First-principles data

Crystal & Symmetry & System & Theory & Remark & Result \\
\hline
gaseous ScS & - & name: scandium monosulfide & ωB97M-V//ωB97X-D3(BJ) & - & change in the cation's energy on relaxing from the neutral's geometry -0.03 eV; change in the anion's energy on relaxing from the neutral's geometry -0.05 eV \\
NiAl & Pm-3m & Ar trapped at a vacancy of Ni, Ar next to 8 Al and 6 Ni & DFT (r2SCAN) & not checked against measurements; the small cell strains the interstitial, raising its energy & binding energy of interstitial Ar to the vacancy (positive if they attract, without zero-point energy) 4.35 eV; binding energy of interstitial Ar to the vacancy (positive if they attract, with zero-point energy) 4.37 eV \\
SiO₂(101) (α-cristobalite, single SiOH: 4.9 nm⁻²) & - & Ge atom (bonded to 2 Cl, and to O of the surface) of intact adsorbed GeCl2, surface coverage 0.61 nm⁻² & HSE06 ΔSCF on r2SCAN+rVV10 geometries & its lab check passed, but had no case like this; a 3p hole stands in for the 3d one & core-level Ge 3d5/2 binding energy (from the vacuum level of the adsorbate-free surface, calibrated to one measured line) 37.50 eV \\
unsupported (1̄11) nanosheet comprising 6 cationic layers of m-Hf₀.₅Zr₀.₅O₂ (P21/c) & - & Hf and Zr in alternate planes, bare, doped with 2 Gd for Hf and 1 O vacancy per 44 Å² cell, dopants in the outermost cation layer & r2SCAN+rVV10 & this method missed its lab check & segregation energy from the film's middle (negative if favorable) -1.160 eV per Gd \\